DFT results

NbN (space group P-6m2), interstitial Rh by DFT (r2SCAN) => Bader charge of Rh -0.53 e, magnetic moment of Rh 0 μB, relaxation volume 22.8 Å³, shortest Rh-N distance 1.93 Å, shortest Rh-Nb distance 2.31 Å